- wurtzite AlN [P63mc], Si on Al's site, charge -1: DFT-r2SCAN (remark: such values missed their lab check) mean N 1s BE shift vs. defect-free bulk in the initial-state approximation (2 atoms 1.8 Å from the defect centre, lower-valued of 2 groups at this distance) -0.35 eV, initial-state chemical shift of the nitrogen 1s binding energy, referenced to the perfect lattice, for the atom with the higher value of 2 distinct kinds lying 1.8 Å from the centre of the defect 0.01 eV, initial-state shift in N 1s core-electron binding energy (ΔCEBE) from its perfect-crystal value, for a single atom 2.5 Å from the defect center -1.14 eV, initial-state N 1s core-level binding-energy shift relative to the perfect crystal (single atom 3.2 Å from the defect center, lower value of the 2 inequivalent sites at that distance) -0.94 eV, nitrogen 1s initial-state chemical shift in binding energy, referenced to the perfect lattice and averaged over the 2 atoms in the higher-valued of 2 distinct sets lying 3.2 Å from the centre of the defect -0.57 eV
- beta-Si3N4, Zr(Si) center, in the q = 0 charge state: DFT-r2SCAN (remark: such values missed their lab check) initial-state chemical shift of the nitrogen 1s binding energy with respect to the defect-free host, averaged over 2 atoms 2.0 Å from the defect centre (3rd of 3 environments at that distance in descending order of value) -0.70 eV, initial-state N 1s core-level binding energy shift relative to the pristine crystal for an atom 2.0 Å from the defect center (2nd highest value among 3 inequivalent site types at that distance) -0.60 eV, initial-state N 1s BE shift vs. pristine bulk (one atom at 2.0 Å from the defect center, highest-valued of 3 distinct environments there) -0.39 eV, initial-state shift in N 1s core-electron binding energy (ΔCEBE) from its perfect-crystal value, for a single atom 2.8 Å from the defect center 0.55 eV, initial-state shift in N 1s core-electron binding energy (ΔCEBE) from its perfect-crystal value, for a single atom 3.2 Å from the defect center 0.30 eV, initial-state shift in N 1s core-electron binding energy (ΔCEBE) from its perfect-crystal value, for a single atom 3.4 Å from the defect center 0.17 eV
- wurtzite GaN [P6_3mc], P(N)–V(N) pair, in the q = -1 charge state: DFT-r2SCAN (remark: such values missed their lab check) mean initial-state N 1s binding energy shift of 4 atoms at 2.9 Å from the defect centre, relative to the pristine crystal -0.59 eV, mean initial-state N 1s binding energy shift of 2 atoms at 3.4 Å from the defect centre, relative to the pristine crystal -0.20 eV, initial-state shift in N 1s core-electron binding energy (ΔCEBE) from its perfect-crystal value, for a single atom 4.1 Å from the defect center -0.72 eV, mean initial-state N 1s binding energy shift of 2 atoms at 4.2 Å from the defect centre, relative to the pristine crystal -0.53 eV, mean initial-state N 1s binding energy shift of 2 atoms at 4.4 Å from the defect centre, relative to the pristine crystal -0.27 eV